DFT results

1. AlAu3 intermetallic (Pm-3m): r2SCAN+D3(BJ) energy of formation -0.16 eV/atom
2. InGaPAs (Pmm2): PBEsol energy of formation -0.25 eV/atom
3. copper thallium aluminum sulfide Cu2TlAlS4 (I-4): r2SCAN energy of formation -0.65 eV/atom
4. NbCs3Se3Te (R3m): vdW-DF3-opt2 energy of formation -1.09 eV/atom
5. TiPdPtAu intermetallic (I-4m2): revTPSS (remark: doubtful: it includes the strain energy of another functional's geometry) energy of formation -0.65 eV/atom
6. In7SnPb (P312): PET-OMAD-S (machine-learned potential) energy of formation 0.00 eV/atom
7. hafnium zirconium platinum selenide HfZrPtSe6 (P3m1): rVV10 energy of formation -0.98 eV/atom
8. pyrochlore Zr2Lu2O7: PBEsol energy of formation -3.47 eV/atom
9. GaInPSb (Pm): revTPSS energy of formation -0.09 eV/atom
10. ScTi4Cu intermetallic (P4/mmm): HSE06 (remark: doubtful: it includes the strain energy of another functional's geometry) energy of formation 0.00 eV/atom
11. Sn3Se4Te2 (P3m1): HSE06+D3(BJ) energy of formation -0.32 eV/atom
12. silver rhodium sulfide AgRhS2 (R-3m): PBEsol energy of formation -0.39 eV/atom
13. AlIn4PN4 (Imm2): PET-MAD-S 1.6 (machine-learned potential) energy of formation -0.29 eV/atom
14. ScIrPtSn intermetallic (I-4m2): r2SCAN energy of formation -0.83 eV/atom
15. Ca2SiGe3O10 (P-1): TM (remark: doubtful: it includes the strain energy of another functional's geometry) energy of formation -2.39 eV/atom
16. Ti5Ru intermetallic (P4/mmm): revTPSS (remark: doubtful: it includes the strain energy of another functional's geometry) energy of formation -0.22 eV/atom
17. W4C3 (R3m): r2SCAN energy of formation 0.12 eV/atom
18. barium divanadate (C2/m): PBEsol energy of formation -2.81 eV/atom
19. strontium molybdenum fluoride SrMoF6 (P312): PBEsol energy of formation -2.99 eV/atom
20. Sn2ZrS3Te3 (P3m1): HSE06 (remark: doubtful: it includes the strain energy of another functional's geometry) energy of formation -0.60 eV/atom
21. HgTl2SiSe4 (I-42m): rev-vdW-DF2 energy of formation -0.23 eV/atom
22. titanium oxide Ti3O (R-3c): r2SCAN+D3(BJ)-ATM energy of formation -1.55 eV/atom
23. Sb2Ga2AlN5 (R3m): r2SCAN+rVV10 (remark: doubtful: it includes the strain energy of another functional's geometry) energy of formation -0.16 eV/atom
24. Pt7Au intermetallic (Fm-3m): LDA (remark: doubtful: it includes the strain energy of another functional's geometry) energy of formation 0.05 eV/atom
25. calcium magnesium aluminum carbide CaMg2Al6C6 (P-31m): PBEsol energy of formation -0.13 eV/atom
26. La2SbAs (R-3m): PBEsol energy of formation -1.38 eV/atom
27. chalcopyrite zinc tin diarsenide: LDA energy of formation -0.15 eV/atom; vs measured: formation enthalpy = -58.6 kJ/mol, or -0.152 eV/atom
28. cesium potassium bromide CsKBr2 (R-3m): PBEsol energy of formation -1.87 eV/atom
29. strontium trisulfide (Pc): r2SCAN+D3(BJ)-ATM (remark: doubtful: it includes the strain energy of another functional's geometry) energy of formation -1.31 eV/atom
30. Al3Ga2PAs4 (R3m): PBEsol energy of formation -0.41 eV/atom
31. yttrium scandium gallium nitride Y2ScGaN4 (Pmmm): PBEsol energy of formation -1.30 eV/atom
32. scandium indium sulfide ScInS2 (P63/mmc): r2SCAN+rVV10 energy of formation -1.57 eV/atom